Calculated properties

With r²SCAN+rVV10, we obtain for (001)-oriented polar orthorhombic Hf0.5Zr0.5O2 (space group Pca2_1) between short-circuited oxygen-terminated IrO2(100) electrodes (8 cation planes thick, ordered alloy, rutile IrO2 strained to fit the film, abrupt single-domain model, polarization counted from cubic fluorite, with 1/2 O added and 1/2 H added for each outermost cation at its top interface, at the bottom electrode) (remark: this method missed its lab check; sensitive to spin; includes any change in the interface's bonding) a ΔΦB for electrons (P away from electrode − P toward electrode) of 1.97 eV and an effective screening length λ_eff of 0.214 angstrom.